DFT results

* reaction MoHCp(CO)3* → MoH(CO)3* + (Cp)* on Mo(110) precovered with 11.4 O per nm², cell cross-section 1.75 nm^2: rev-vdW-DF2 (remark: this method missed its lab check on clean surfaces' barriers; a bond is so stretched that an adsorbate may be little more than its pieces; it may split as it lands; the layer has a lower arrangement that the search missed; the barrier may be far too high, as the path may not begin at the reactant's lowest pose; the layer rearranges into a higher form than its reference, and a lower one may exist; DFT didn't follow the whole path) activation barrier relative to the adsorbed reactant 4.21 eV
* splitting of Ir(CO)3* into co-products Ir(CO)2* and CO* on the (100) face of iridium: r²SCAN+rVV10//rev-vdW-DF2 (remark: the same calculation in rev-vdW-DF2 missed its lab check) activation barrier relative to the adsorbed reactant 0.14 eV